{"formula": "In4As3N", "sg": "Pm-3m", "xc": "PBE", "remark": "doubtful: it includes the strain energy of another functional's geometry", "formation energy referenced to the Fm-3m phases of InN and InAs [meV per atom]": 255.9}